Computed values

| Compound | Space group | Case | Theory | Remark | Conduction band minimum below the vacuum level [eV] |
|---|---|---|---|---|---|
| CaI<sub>2</sub> | Pnnm | (001) face, 13.7 Å film | PBEsol+D3(BJ) | - | 2.33 |
| CdBr2 | - | sheet | WC | - | 4.00 |
| AlGa<sub>5</sub>Se<sub>6</sub> | - | neutral selenium-on-gallium antisite (site 3 of 3) in a sheet, 36-atom cell | GGA-PBE | doubtful | 5.05 |
| In<sub>3</sub>Al<sub>2</sub>GaN<sub>6</sub> | Cm | (010) face, 14.9 Å film | r²SCAN | - | 4.18 |
| ordered Sn<sub>0.5</sub>Ge<sub>0.5</sub> | F-43m | (110) face, 8.8 Å film, hydrogen-capped | LDA | - | 4.06 |
| wurtzite CdO | - | (10-10) face, 9.3 Å film | r²SCAN | - | 5.13 |
| ordered PbS<sub>0.5</sub>Se<sub>0.5</sub> | Pmmn | (100) face, 4.3 Å film | GGA-PBE | - | 3.17 |
| Ga<sub>3</sub>AlAs<sub>2</sub>P<sub>2</sub> | Cm | (010) face, 9.8 Å film | r²SCAN | - | 4.29 |